r2SCAN+rVV10 run on a free-standing (010) film of 2 cation layers cut from polar orthorhombic (Pca21) HfO2, polar axis c, with 2 H2O taken up on each face per 26 Å² cell (remark: not checked against measurements) finished: energy with respect to the bulk monoclinic (P21/c) phase and isolated H2O at 0 K = -32.2 meV per cation, energy of the parent bulk crystal relative to the bulk monoclinic (P21/c) phase = 44.8 meV per cation
one-shot HSE06 on r2SCAN+rVV10 orbitals and geometries run on a free-standing (101) film of 3 cation layers cut from tetragonal (P42/nmc) Hf0.5Zr0.5O2, indexed on a 3.6 × 3.6 × 5.2 Å cell, Hf and Zr in alternate planes, with 4 H2O taken up on each face per 45 Å² cell (remark: not checked against measurements; it may have no barrier to the lower form; only metastable) finished: energy with respect to the bulk monoclinic (P21/c) phase and isolated H2O at 0 K = 37.1 meV per cation
r2SCAN+rVV10 run on free-standing (101) slab of tetragonal (P42/nmc) ZrO2 with 5 cation layers, reference cell for hkl: 3.6 × 3.6 × 5.2 Å, adsorbate loading per face: 1 H2O per 45 Å² (remark: not checked against measurements) finished: energy with respect to the bulk monoclinic (P21/c) phase and isolated H2O at 0 K = 303.9 meV per cation, energy of the parent bulk crystal relative to the bulk monoclinic (P21/c) phase = 60.9 meV per cation